DFT results

| compound | space group | theory | polarization-averaged intraband plasma energy [eV] | intraband plasma energy for polarisation parallel to the basal plane [eV] | Drude plasma energy ħω_p along the c axis [eV] | orientation-averaged ρλ product [10⁻¹⁶ Ω m²] | product of resistivity and electron mean free path in the ab plane [10⁻¹⁶ Ω m²] | ρλ product along [001] [10⁻¹⁶ Ω m²] |
|---|---|---|---|---|---|---|---|---|
| Nb2Ag | I4/mcm | DFT (r2SCAN) | 3.653 | 3.739 | 3.474 | 12.20 | 11.82 | 13.02 |